Calculated properties

PtNiCo₂W₂Ti₂ (Cmmm), biaxial ε∥ = +0.5%, (001) plane by SevenNet-0 (machine-learned potential) => strain energy per atom 0.639 meV/atom, average of the two in-plane principal stresses (tension taken as positive) 1.463 GPa
SiO₂ (P6₂22), -2.4% [0001] uniaxial strain by r2SCAN meta-GGA => strain energy per atom 2.546 meV/atom, tension-positive uniaxial stress -2.414 GPa
HgCdSeTe (Pmm2), +3% biaxial (010) strain at constant perpendicular cell length by GGA-PBEsol => strain energy per atom 16.21 meV/atom, average of the two in-plane principal stresses (tension taken as positive) 2.685 GPa
Mo₃Nb₂Ta (P2/m), biaxial ε∥ = -1.5%, (001) plane by PET-MAD-S 1.6 (machine-learned potential) => strain energy per atom 4.945 meV/atom, average of the two in-plane principal stresses (tension taken as positive) -3.120 GPa
InN (F-43m), +2.25% shear strain between [110] and [001] by MS-PBEl => strain energy per atom 1.711 meV/atom, shear stress 1.570 GPa
ordered Cd₀.₂₅Hg₀.₇₅S (R3m), +0.8% [11̄00] uniaxial strain by r2SCAN meta-GGA => strain energy per atom 0.212 meV/atom, tension-positive uniaxial stress 0.355 GPa
87R-SiC, -1.5% [11̄00] uniaxial strain by r2SCAN meta-GGA => strain energy per atom 3.663 meV/atom, tension-positive uniaxial stress -7.594 GPa
HgPtF₆ (R3̄), -1.6% [0001] uniaxial strain by r2SCAN meta-GGA => strain energy per atom 0.329 meV/atom, tension-positive uniaxial stress -0.418 GPa
Sn₆GeSi₅ (P3m1), biaxial ε∥ = +0.75%, (112̄0) plane by PET-MAD-S 1.6+D3(BJ) (machine-learned potential) => strain energy per atom 1.027 meV/atom, average of the two in-plane principal stresses (tension taken as positive) 0.806 GPa
CoTi (Pm3̄m), biaxial ε∥ = +2%, (110) plane by MEAM (force field) => strain energy per atom 10.81 meV/atom, average of the two in-plane principal stresses (tension taken as positive) 6.644 GPa
Ca3Ga3Si2SbO14 (P321), +3% biaxial strain in the (0001) plane by GGA-PBEsol => strain energy per atom 10.71 meV/atom, average of the two in-plane principal stresses (tension taken as positive) 4.681 GPa
Wadsley–Roth WNb₁₂O₃₃, +1% biaxial (100) strain at constant perpendicular cell length by GGA-PBEsol => strain energy per atom 2.972 meV/atom, average of the two in-plane principal stresses (tension taken as positive) 3.494 GPa
α-Si₃N₄, +1.8% shear deformation between [0001] and [112̄0] by GGA-PBEsol => strain energy per atom 1.318 meV/atom, shear stress 2.222 GPa
Ga3Al3Sb2PAs3 (Cm), +3% uniaxial strain along [100], other dimensions held by PET-MAD-S 1.6+D3(BJ) (machine-learned potential) => strain energy per atom 7.781 meV/atom, tension-positive uniaxial stress 3.450 GPa
Ni₂PtCo₃ (P2/m), +2.25% [010] uniaxial strain by PET-OMat-S (machine-learned potential) => strain energy per atom 5.059 meV/atom, tension-positive uniaxial stress 5.815 GPa
HgPb₄Te₅ (I4/mmm), biaxial ε∥ = -1%, (001) plane by GGA-PBEsol => strain energy per atom 2.491 meV/atom, average of the two in-plane principal stresses (tension taken as positive) -1.163 GPa
Al₃Ir₇ (C2/m), biaxial ε∥ = -1%, (010) plane by PET-OMat-S (machine-learned potential) => strain energy per atom 3.130 meV/atom, average of the two in-plane principal stresses (tension taken as positive) -3.647 GPa
Al₃GaN₂P₂ (P3m1), biaxial ε∥ = +1.5%, (112̄0) plane by GGA-PBEsol => strain energy per atom 4.593 meV/atom, average of the two in-plane principal stresses (tension taken as positive) 3.014 GPa
scheelite-type ScVO4 (I41/a), +1% biaxial strain in the (001) plane, other dimensions held by r2SCAN meta-GGA => strain energy per atom 2.513 meV/atom, average of the two in-plane principal stresses (tension taken as positive) 4.299 GPa
CuPTe3 (P42/mnm), -1.5% biaxial strain in the (001) plane by MACE-MPA-0 (machine-learned potential) => strain energy per atom 0.796 meV/atom, average of the two in-plane principal stresses (tension taken as positive) -0.315 GPa
AuIn (Pnma), +2.4% uniaxial strain along [100] by GGA-PBEsol (remark: doubtful) => strain energy per atom 2.254 meV/atom
Cu₃Pt₄ (R3), -1% [11̄00] uniaxial strain by MEAM (force field) => strain energy per atom 0.627 meV/atom, tension-positive uniaxial stress -1.464 GPa
Cd4Zn2S3Te3 (Cm), +0.5% biaxial strain in the (001) plane by r2SCAN meta-GGA => strain energy per atom 0.311 meV/atom, average of the two in-plane principal stresses (tension taken as positive) 0.484 GPa
LiCo2IO6 (R3), +1.5% biaxial strain in the (10-10) plane by CHGNet 0.3.0 (machine-learned potential) (remark: doubtful: the cells may differ in a second way, such as a distortion that only some of them made, so their differences needn't come from the stated change) => strain energy per atom -15.34 meV/atom, average of the two in-plane principal stresses (tension taken as positive) -1.163 GPa
CaIrO3-type MgSiO₃, +1.2% [100] uniaxial strain by CHGNet 0.3.0 (machine-learned potential) => strain energy per atom 1.241 meV/atom, tension-positive uniaxial stress 4.043 GPa
BiAgSrBa (F4̄3m), biaxial ε∥ = -1%, (111) plane by DFT-LDA => strain energy per atom 1.441 meV/atom, average of the two in-plane principal stresses (tension taken as positive) -0.688 GPa
GaTlSSe (P6₃mc), +3.6% axial strain along [112̄0] at fixed cross-section by r²SCAN+D3(BJ) => strain energy per atom 7.227 meV/atom, tension-positive uniaxial stress 2.485 GPa
Pd5In (Cmmm), +1.2% shear strain between [010] and [100] by PET-OMAD-S (machine-learned potential) => strain energy per atom 0.527 meV/atom, shear stress 0.927 GPa
Re3Ru (Imm2), -3.6% uniaxial strain along [001] by PET-OMat-S (machine-learned potential) => strain energy per atom 26.79 meV/atom, tension-positive uniaxial stress -16.32 GPa
NiBa₃O₄ (R3̄c), biaxial ε∥ = -0.5%, (0001) plane by rigid-ion Morse (force field) => strain energy per atom 0.397 meV/atom, average of the two in-plane principal stresses (tension taken as positive) -0.676 GPa
Sc₂Sr₃O₆ (I4/mmm), +2.25% shear deformation between [100] and [001] by PET-OMAD-S (machine-learned potential) => strain energy per atom 0.959 meV/atom, shear stress 0.976 GPa
HfIn₂MgO₆ (R3̄), -1% [11̄00] uniaxial strain by GGA-PBEsol => strain energy per atom 0.853 meV/atom, tension-positive uniaxial stress -2.042 GPa